DFT results

We ran r²SCAN+rVV10 on the 8-formula-unit CaTiO3 perovskite supercell with 4 Na substituted for Ca and 4 Nb for Ti (one quasi-random cell, stress-free) (remark: not checked against measurements; the perovskite cell's tilts and polarity may come from its cation order) and found that its total energy minus the combined energy of 0.5 CaTiO3 and 0.5 NaNbO3, each in the perovskite structure is 50.4 meV per formula unit.